## Sc$_{6}$Ge$_{2}$PTe$_{3}$ (C2/m)
r²SCAN results
density of electronic states g(E) within roughly 0.4 eV on either side of the Fermi level: 0.271 states/eV per atom

## ordered Hf$_{0.5}$Zr$_{0.5}$WC$_{2}$ (C2/m), neutral vacant Hf site, supercell size: 32 atoms, reference: pure elements
PET-MAD-S 1.6 (machine-learned potential) results
defect formation energy: 4.42 eV

## (11$\bar{2}$0) V$_{3}$CoNi$_{2}$Si$_{3}$ surface (P3m1), 7.4 Å slab
LDA results
vacuum work function: 4.35 eV

## famatinite In$_{0.25}$Ga$_{0.75}$As
r²SCAN results
cell length a: 5.785 Å
unit-cell edge length c: 11.52 Å

## Hf3SSe2Te3 (R3), sheet, 1 layer
LDA results
density of electronic states g(E) within roughly 0.2 eV on either side of the Fermi level: 0.245 states/eV per atom

## CsAsH$_{2}$ (Cm)
HSE06 results
remark: doubtful
directionally averaged hole effective mass (harmonic mean): 2.111 mₑ

## Ti2MoCo (P4/mmm), Ni substituting for Co, 1 in 8
r²SCAN results
ΔE$_{sub}$: -0.21 eV

## NbSn$_{2}$S$_{6}$, Sb replacing Sn in a sheet, substituted fraction x = 1/8
r2SCAN+D3(BJ) results
vacuum work function: 6.09 eV

## La3Ir2PtSn3 (P-62m), (10-10) surface, 6.5 Å film
HSE06 results
vacuum work function: 2.50 eV

## (11$\bar{2}$0) NbRuGe surface (P$\bar{6}$m2), 8.5 Å slab
HSE06 results
computed bandgap energy: 0.00 eV

## Sc$_{3}$RuCo$_{2}$Sn$_{3}$ (P$\bar{6}$2m)
GGA-PBEsol results
volume per atom: 17.3 Å³/atom

## FePd$_{6}$Al (P4/mmm)
SCAN+rVV10 results
density of electronic states g(E) within roughly 0.4 eV on either side of the Fermi level: 0.683 states/eV per atom
spin polarization ratio near the Fermi energy: -18.22 %
maximum local spin moment: 3.516 Bohr magnetons